Computed values

| Crystal | Space group | Method | Static SHG d_max (parallel polarizations) [pm/V] | Powder-averaged static SHG coefficient [pm/V] |
|---|---|---|---|---|
| SrCaLaBiO6 | Pc | r2SCAN, static, by perturbation theory | 2.57 | 1.73 |
| SmPO4 | P6_222, no. 180 | the static χ⁽²⁾, static, by perturbation theory | 0.00 | 0.00 |
| wurtzite-derived ZnSiN2 | - | r2SCAN, static, by perturbation theory | 2.35 | 1.672 |
| Ba2BiInS5 | Cmc2_1, no. 36 | r2SCAN, static, by perturbation theory | 6.02 | 4.41 |
| CsZnI3 | Cmc21 | r2SCAN, static, by perturbation theory | 7.92 | 3.23 |
| Ca4SmO(BO3)3 | Cm | r2SCAN, static, by perturbation theory | 2.28 | 1.54 |
| LiBa2Al(CN2)4 | P212121 | r2SCAN, static, by perturbation theory | 0.03 | 0.02 |
| BeCN2 | I-4m2, no. 119 | r2SCAN, static, by perturbation theory | 1.01 | 0.74 |
| RbNa2HoBr6 | C2, no. 5 | r2SCAN, static, by perturbation theory | 0.08 | 0.05 |
| Sr3Sc4O9 | R32 | r2SCAN, static, by perturbation theory | 0.82 | 0.563 |
| GeF4 | I-43m, no. 217 | r2SCAN, static, by perturbation theory | 0.02 | 0.0135 |
| Cu2WTe4 | I-42m, no. 121 | r2SCAN, static, by perturbation theory | 153.78 | 112.55 |